Al2O3(11-20) surface (space group R3m, No. 160), 6.1 Å thick film; PBE; mean nearest-neighbor separation 1.791 Å; slab thickness between the outermost nuclei 4.998 Å; shortest interatomic distance 1.696 Å
Al2AsSb (space group R3m), (11-20) surface, 10.4 Å film; LDA; mean nearest-neighbor separation 2.478 Å; slab thickness between the outermost nuclei 9.131 Å; shortest interatomic distance 2.406 Å
ScSbSeTe2 (space group Cm), sheet, 2 layers; PBE+D3(BJ); mean nearest-neighbor separation 2.879 Å; thickness between the outermost atoms 16.78 Å; average interlayer spacing 9.897 Å
HgGaAlO4 (space group R3m), (11-20) surface, 7.8 Å film; PBEsol; mean nearest-neighbor separation 1.874 Å; slab thickness between the outermost nuclei 8.538 Å; shortest interatomic distance 1.775 Å
Pt2Si (space group I4/mmm), (101) surface, 13.1 Å film; PBEsol; mean nearest-neighbor separation 2.402 Å; slab thickness between the outermost nuclei 10.93 Å; shortest interatomic distance 2.358 Å
α-quartz GeO2(0001) surface, 7.6 Å thick film; r2SCAN; mean nearest-neighbor separation 1.753 Å; slab thickness between the outermost nuclei 5.542 Å; shortest interatomic distance 1.724 Å
Sb4Se3Te3 (space group C2/m), (010) surface, 6.2 Å film; PBEsol; mean nearest-neighbor separation 2.748 Å; slab thickness between the outermost nuclei 4.418 Å; shortest interatomic distance 2.585 Å
ordered Ga0.4Al0.6Sb(11-20) surface (space group Cm, No. 8), 8.7 Å thick film; r2SCAN; mean nearest-neighbor separation 2.654 Å; slab thickness between the outermost nuclei 7.155 Å; shortest interatomic distance 2.634 Å
AlGaInP3(11-20) surface (space group P3m1, No. 156), 8.0 Å thick film; PBE; mean nearest-neighbor separation 2.389 Å; slab thickness between the outermost nuclei 6.844 Å; shortest interatomic distance 2.339 Å
NbO4Ti(1 0 0) surface (space group I-4m2, No. 119), 5.9 Å thick film; PBE; mean nearest-neighbor separation 1.910 Å; slab thickness between the outermost nuclei 4.785 Å; shortest interatomic distance 1.809 Å
La2O6S(0 0 1) surface (space group C2/c, No. 15), 4.0 Å thick film; PBE; mean nearest-neighbor separation 1.814 Å; slab thickness between the outermost nuclei 2.208 Å; shortest interatomic distance 1.487 Å
2H graphite (C), nanosheet, 3 layers thick; rVV10; mean nearest-neighbor separation 1.426 Å; thickness between the outermost atoms 6.801 Å; average interlayer spacing 3.401 Å
monoclinic Ga2O3(0 0 1) surface, 22.9 Å thick film; PBE; mean nearest-neighbor separation 1.879 Å; slab thickness between the outermost nuclei 21.94 Å; shortest interatomic distance 1.814 Å
MgN2Si(10-10) surface (space group R-3m, No. 166), 4.9 Å thick film; PBEsol; mean nearest-neighbor separation 1.757 Å; slab thickness between the outermost nuclei 7.513 Å; shortest interatomic distance 1.628 Å
O4SiTi(0 1 0) surface (space group Cmmm, No. 65), 9.5 Å thick film; PBE; mean nearest-neighbor separation 1.841 Å; slab thickness between the outermost nuclei 8.731 Å; shortest interatomic distance 1.728 Å
LaLu(11-20) surface (space group P-6m2, No. 187), 5.3 Å thick film; PBEsol; mean nearest-neighbor separation 3.330 Å; slab thickness between the outermost nuclei 3.654 Å; shortest interatomic distance 3.257 Å
HfMoN2(11-20) surface (space group P-6m2, No. 187), 7.4 Å thick film; PBEsol; mean nearest-neighbor separation 2.091 Å; slab thickness between the outermost nuclei 6.030 Å; shortest interatomic distance 2.015 Å
AgPS3(1 1 0) surface (space group C2/m, No. 12), 22.6 Å thick film; PBE; mean nearest-neighbor separation 2.148 Å; slab thickness between the outermost nuclei 20.52 Å; shortest interatomic distance 1.989 Å
ordered InP0.2As0.8(1 0 0) surface (space group I-4m2, No. 119), 8.7 Å thick film; PBE; mean nearest-neighbor separation 2.631 Å; slab thickness between the outermost nuclei 7.192 Å; shortest interatomic distance 2.551 Å
PdTe2 (space group Pa-3), (001) surface, 16.7 Å film; PBE; mean nearest-neighbor separation 2.741 Å; slab thickness between the outermost nuclei 15.27 Å; shortest interatomic distance 2.727 Å
MoReS2Te2(1 1 0) surface (space group Imm2, No. 44), 10.2 Å thick film; PBE; mean nearest-neighbor separation 2.475 Å; slab thickness between the outermost nuclei 9.398 Å; shortest interatomic distance 2.291 Å
Mo3Nb2(1 0 0) surface (space group C2/m, No. 12), 6.5 Å thick film; PBE; mean nearest-neighbor separation 2.632 Å; slab thickness between the outermost nuclei 4.875 Å; shortest interatomic distance 2.591 Å
CrMnTe2(11-20) surface (space group R3m, No. 160), 8.9 Å thick film; PBE; mean nearest-neighbor separation 2.665 Å; slab thickness between the outermost nuclei 6.331 Å; shortest interatomic distance 2.595 Å
Co3NiCu2 (space group C2/m), (100) surface, 8.3 Å film; PBE; mean nearest-neighbor separation 2.452 Å; slab thickness between the outermost nuclei 6.379 Å; shortest interatomic distance 2.426 Å
PbSnTe2 (space group P4/mmm), (110) surface, 9.6 Å film; r2SCAN; mean nearest-neighbor separation 3.115 Å; slab thickness between the outermost nuclei 6.430 Å; shortest interatomic distance 3.025 Å
PPdTe(0 1 0) surface (space group Cm, No. 8), 3.6 Å thick film; LDA; mean nearest-neighbor separation 2.306 Å; slab thickness between the outermost nuclei 3.051 Å; shortest interatomic distance 2.242 Å
Ru2TaTi(1 1 0) surface (space group P4/mmm, No. 123), 6.5 Å thick film; PBEsol; mean nearest-neighbor separation 2.631 Å; slab thickness between the outermost nuclei 4.445 Å; shortest interatomic distance 2.583 Å
AlMoSi(0001) surface (space group P3212, No. 153), 6.6 Å thick film; PBEsol; mean nearest-neighbor separation 2.567 Å; slab thickness between the outermost nuclei 4.574 Å; shortest interatomic distance 2.489 Å
La, (0001) film, about 12 Å thick, with Y for the outermost La; PBEsol; mean nearest-neighbor separation 3.422 Å; thickness between the outermost atoms 8.662 Å; distance from a substituted site to the nearest host atom in the film 3.422 Å
rock-salt KCl (space group Fm-3m), (110) surface, 6.6 Å film; r2SCAN; mean nearest-neighbor separation 3.098 Å; slab thickness between the outermost nuclei 4.360 Å; shortest interatomic distance 3.083 Å
Hf2Se3Te3Zr (space group Cm, No. 8), nanosheet, 1L; PBE+D3(BJ); mean nearest-neighbor separation 2.737 Å; thickness between the outermost atoms 3.730 Å; cell length a 3.817 Å; length of lattice vector b 19.89 Å
In4Li5(0001) surface (space group P-3m1, No. 164), 8.8 Å thick film; PBEsol; mean nearest-neighbor separation 2.851 Å; slab thickness between the outermost nuclei 7.679 Å; shortest interatomic distance 2.817 Å